Simulation summary

## α-cristobalite SiO<sub>2</sub>(101) surface with 4.9 single silanol groups per nm², Hf atom (in C9H24HfN3; bonded to 3 N, and to 2 O of the surface) of the adsorbed product of the step O-H* + Hf(NEtMe)4 → O-Hf(NEtMe)3* + HNEtMe, adsorbed at an areal density of 0.61/nm²
PBEsol ΔSCF on r2SCAN+rVV10 geometries results
remark: its lab check passed, but had no case like this; its calibration, in a metal, may not carry over; the product may have lower forms; less sure for a transition metal in a compound
binding energy E<sub>b</sub> of the hafnium 4f7/2 level with respect to the vacuum level of the surface without adsorbates (calibrated to one measured line): 20.60 eV

## vacancy of Mo in free-standing monolayer MoS2 (2H) under 2% biaxial compression
rev-vdW-DF2 results
stable charge state at midgap Fermi level: 0.00 e

## P42/nmc-phase ZrO<sub>2</sub> whose cation sites are 12.5% Nd and whose O sites are 3.12% vacant, the vacancies compensating the dopant, stress-free, Zr<sub>28</sub>Nd<sub>4</sub>O<sub>62</sub> SQS supercell, one configuration
r2SCAN+rVV10 results
remark: not checked against measurements
shortest pseudocubic lattice parameter: 5.147 angstrom
intermediate pseudocubic lattice constant: 5.150 angstrom
largest pseudocubic lattice parameter: 5.189 angstrom

## interstitial O<sub>2</sub> molecule in a-InGaO with In:Ga = 2:1, charge -1, as a superoxide ion, with O bonded to In at 2.23 Å, and O bonded to In at 2.25 Å
r2SCAN meta-GGA results
remark: a learned potential made the glass
O–O bond length: 1.315 angstrom
wavenumber of the highest harmonic normal mode of the defect in a frozen host: 1204 cm⁻¹
Bader charge averaged over those O atoms: -0.38 e

## surface decomposition of CH<sub>3</sub>C(CH<sub>3</sub>)N* to CH<sub>3</sub>C(CH<sub>2</sub>)N* + H* on the Si termination of TaSi<sub>2</sub>(10-12)
r2SCAN+rVV10//rev-vdW-DF2 results
remark: not checked against measurements; the surface itself rearranges
energy change of the surface reaction, each species adsorbed on its own: -0.12 eV

## ordered Hf<sub>0.5</sub>Zr<sub>0.5</sub>O<sub>2</sub> (Pc), C<sub>O</sub>–Vac<sub>O</sub> complex, ordered alloy, lowest-energy configuration for each charge state
HSE06 hybrid DFT results
remark: not checked against measurements
formation enthalpy change ΔH<sub>f</sub> of the defect (q = -2, E<sub>F</sub> = E<sub>VBM</sub>) at -1.5% hydrostatic volumetric strain: 122 meV
formation enthalpy change ΔH<sub>f</sub> of the defect (q = -2, E<sub>F</sub> = E<sub>VBM</sub>) at +1.5% hydrostatic volumetric strain: -115 meV
formation energy at -2% (001) biaxial strain relative to the unstrained crystal, charge state -2, Fermi level at the valence band maximum: 239 meV
formation energy at +2% (001) biaxial strain relative to the unstrained crystal, charge state -2, Fermi level at the valence band maximum: -261 meV
strain-induced shift in formation energy for charge state q = -2 with E<sub>F</sub> at the valence band maximum, uniaxial stress along [100], ε = -1%: -14 meV
strain-induced shift in formation energy for charge state q = -2 with E<sub>F</sub> at the valence band maximum, uniaxial stress along [100], ε = +1%: 8 meV

## silicon (100)-(2×1) with a single hydrogen on each dimer atom, after adsorbing 3.4 HF per square nanometre, removal of one surface atom as SiF2(g), periodic surface cell, 1.18 nm² in area
r2SCAN+rVV10 results
remark: not checked against measurements; a rebuilt layer, which a real surface needn't reach; an upper bound
ΔE<sub>removal</sub> at the most favorable site found, with any ligands drawn from the surface: 2.23 eV

## gas-phase dissociative electron attachment e⁻ + Ru(C4H6)(CO) → Ru(CO)⁻ + 1,3-C4H6, ligand: butadiene
B2GP-PLYP-D3(BJ)//ωB97X-D3(BJ) results
remark: not checked against measurements; spin-contaminated
reaction threshold energy from thermochemistry at 0 K: 1.76 eV

## reaction Ru(chd)(CO)3* + O* → Ru(cyclo[CH2CHCHCHCHCH])(CO)3* + OH* on Ru(10-11), chd: 1,3-cyclohexadiene
r2SCAN+rVV10//rev-vdW-DF2 results
remark: the same calculation in rev-vdW-DF2 missed its lab check; a lower path, on which other bonds change too, may exist
transition-state energy relative to the separately adsorbed reactants: 1.58 eV

## amorphous InGaZnO4 of low density (4.75 g/cm³), O atom (bonded to 1 In and 2 Zn at 1.92 to 2.04 Å), defect-free, quenched sample 1
r2SCAN meta-GGA results
remark: such values missed their lab check; a learned potential made the glass
C_Q(¹⁷O): -3.75 MHz
η (EFG): 0.76

## β-Si3N4(0001) with 6.0 OH and 6.0 NH per nm², carrying the product of O-H* + MoO2(acac)2 → O-MoO2(acac)* + Hacac, reaction MoO2(acac)* + H2 → MoHO(OH)(acac)*, surface cell area 1.50 nm², p = 10 Pa
transition-state theory on ωB97M-V//r2SCAN+rVV10 results
remark: not checked against measurements; the slab has a lower form; with estimated vibrations
log10 of the rate constant from the adsorbed state in s⁻¹ at 250 °C: -6.0

## surface decomposition of CHOH* to HCO* + H* on the Al termination of Al<sub>3</sub>Ta(110)
r2SCAN+rVV10//rev-vdW-DF2 results
remark: not checked against measurements
energy change of the surface reaction, each species adsorbed on its own: -0.13 eV

## one boron atom incorporated on the tungsten sublattice of tetragonal WSi<sub>2</sub> at 1.2 Å below the silicon-terminated (112) face, B shifts off the site during geometry optimization
r2SCAN+rVV10 on rescaled rev-vdW-DF2 geometries results
remark: the same calculation in rev-vdW-DF2 missed its lab check on pure metals; metastable, as a structure with a displaced host atom lies lower
substitution energy E<sub>sub</sub> with BH<sub>3</sub> gas minus 3/2 H<sub>2</sub> as the B reservoir and solid W as the W reservoir: 2.95 eV
ΔE<sub>seg</sub> (this site minus the equivalent site at 5.1 Å depth): -0.95 eV

## gaseous IrMe, name: methyliridium
ωB97M-V without VV10//ωB97X-D3(BJ) results
μ: 0.58 D

## amorphous In-Ga-Zn-O (In:Ga:Zn = 4:1:1), In atom (bonded to 6 O at 2.07 to 2.30 Å), no defects, quench #4
r2SCAN meta-GGA results
remark: such values missed their lab check, which had only other elements; a learned potential made the glass
C_Q(¹¹⁵In): 159 MHz
η (EFG): 0.74

## a-Ga-Zn-O (Ga:Zn = 2:1) containing an H_i defect, simulation cell of 168 atoms, sample ID 6, Fermi level at the conduction band bottom, energies vs. ½H<sub>2</sub>
HSE06 hybrid DFT results
remark: a learned potential made the glass; not checked against measurements; includes a lasting rearrangement of the glass
defect formation energy at the lowest-energy site (q = -1, OH beside two trapped electrons): 0.06 eV

## clean (111) surface of rhodium, Si atom (in Cl2Si; bonded to 2 Cl, and to 3 Rh of the surface; one of 2 alike) of reacted Si2Cl6 (split into 2 × Cl2Si (on Rh) and 2 × Cl (on Rh)), adsorbed at an areal density of 1.01/nm²
PBEsol ΔSCF on r2SCAN+rVV10 geometries results
remark: its lab check passed, but had no case like this; other products may be lower
Si 2p3/2 binding energy (referenced to the Fermi level, calibrated to one measured line): 100.58 eV

## Cd1 Na2 Sn1 (P6<sub>3</sub>/mmc), r2SCAN-optimized geometry
HSE06 hybrid DFT results
remark: its Fermi surface is small, so slight doping could change this greatly
v<sub>F</sub> (Fermi-surface average): 3.50 ×10⁵ m/s

## H-covered Si<sub>0.5</sub>Ge<sub>0.5</sub>(001)-(2×1) under −2.0% epitaxial strain, commensurate with Si, reaction Si2H6(g) + H* → SiH3* + SiH4(g) (exchange with a surface group; the molecule's Si atom gives one of its own H atoms to the leaving group, and takes the surface's) at a surface Si atom, slab model with a 2.36 nm² lateral cell
transition-state theory on ωB97M-V//r2SCAN+rVV10 with a CCSD(T) cluster correction results
remark: not checked against measurements; one random arrangement of the alloy
lg(r/s⁻¹) per free surface site, gas → TS, 1 Torr, 400 °C: -9.5
lg(r/s⁻¹) per free surface site, gas → TS, 1 Torr, 600 °C: -6.7
lg(r/s⁻¹) per free surface site, gas → TS, 1 Torr, 800 °C: -4.9
lg(r/s⁻¹) per free surface site, gas → TS, 1 Torr, 1000 °C: -3.6
lg(k/s⁻¹), adsorbed state → TS, at 400 °C: -2.2
lg(k/s⁻¹), adsorbed state → TS, at 600 °C: 1.2

## BaTiO<sub>3</sub> (perovskite, 8 f.u. cell, 1 Si in place of Ti), stress-free, space group Cm
r2SCAN+rVV10 results
remark: not checked against measurements; functionals give different space groups
proportion of the valence band edge derived from oxygen states: 0.99
Ti contribution to the conduction band minimum: 0.95

## aqueous cleavage of the Si-O bond of Si(OH)2F-OSiH3 (a cluster model of SiO2) by water (helped by NH4⁺), 3 extra explicit H2O, [etchant] = 1 M, associative pathway
ωB97M-V/C-PCM//B3LYP-D4 results
remark: this method missed its lab check
ΔG of the product complex vs. separated reactants (25 °C): 39.0 kJ mol⁻¹

## regular Zn-O bond near the a-HfO<sub>2</sub>/a-InGaZnO<sub>4</sub> interface, 0.4 Å into the amorphous HfO2 from interface 1, total charge 0, reaction: Zn-O + H2 → Zn-H + H-O
r2SCAN+rVV10 results
remark: one path at one site in one model; the reactants have a lower arrangement; not checked against measurements
energy barrier from the initial state to the transition state: 0.76 eV

## gaseous SiPhF3⁺, doublet, cation of: trifluoro(phenyl)silane
ωB97X-D3(BJ) results
energy of zero-point vibrations: 2.680 eV

## V_Si near the interface of Si<sub>0.5</sub>Ge<sub>0.5</sub> grown pseudomorphically on Si(001), distance into Si<sub>0.5</sub>Ge<sub>0.5</sub> from interface 1: 7.7 Å, first coordination shell of 2 Ge and 2 Si
HSE06 hybrid DFT results
remark: one site in one model
net spin moment of the cell at charge -1: 1 Bohr magnetons
d<sub>min</sub>(Si-Ge) across the vacancy, q = -1: 2.76 angstrom
largest Hirshfeld atomic magnetic moment, on Si, in charge state -1: 0.23 Bohr magnetons